Simulation summary

A neutral platinum antisite on the silicon site (8-fold site) in magnesium platinum aluminum silicide (Mg2Pt4AlSi3) (space group P-4m2) (40-atom supercell, elemental reference states) was studied in HSE06 (remark: doubtful: it includes the strain energy of another functional's geometry), where its defect formation energy equals -1.43 eV. Within r2SCAN, a neutral tungsten antisite on the niobium site in niobium tungsten titanium carbide (NbWTi2C4) (space group R-3m) (32-atom supercell, elemental reference states) is found to have a defect formation energy of 1.33 eV. Within optB88-vdW, a neutral strontium vacancy defect (12-fold site) in BaSr2Zn intermetallic (space group P4mm) (32-atom supercell, elemental reference states) (remark: doubtful: it includes the strain energy of another functional's geometry) is found to have a defect formation energy of 0.97 eV. A neutral C vacancy (site 7 of 8) in HfTa3V4C8 (space group Pm) (32-atom cell, from the pure elements) was studied in PET-OMat-S (machine-learned potential), where its defect formation energy equals -0.04 eV.